Computed values

## 2H-Se2W (P6_3/mmc, no. 194), Nb_W-H_i, 2H, expt. lattice, 0 charge state
r2SCAN meta-GGA results
Se Bader charge (mean of 4 atoms, 2.4 Å from defect centre): -0.57 e
W Bader charge (mean of 2 atoms, 2.5 Å from defect centre): 1.17 e
Se Bader charge (mean of 2 atoms, 3.3 Å from defect centre): -0.51 e
Se Bader charge (mean of 2 atoms, 3.4 Å from defect centre): -0.60 e
W Bader charge (mean of 2 atoms, 3.4 Å from defect centre): 1.07 e
W Bader charge (mean of 2 atoms, 4.2 Å from defect centre): 1.06 e